Simulation summary

gamma-sodium ferrite; r2SCAN+U; bulk modulus: 72 GPa
Sc₂Pd₃Zn₄ (C2/m); DFT-r2SCAN; bulk modulus: 120 GPa
Sr₂Pt₂Ga (C2/c); DFT-r2SCAN; bulk modulus: 73 GPa
ScNb₂Si₂ (P4/mbm); DFT-r2SCAN; bulk modulus: 165 GPa